Sr2AgCuAs2 (P-6m2), neutral antisite silver on the copper sublattice (Ag_{Cu}), 24-atom simulation cell | r2SCAN | mean radial displacement of the defect's first coordination shell (positive outward) 0.102 Å | largest host-atom relaxation distance 0.102 Å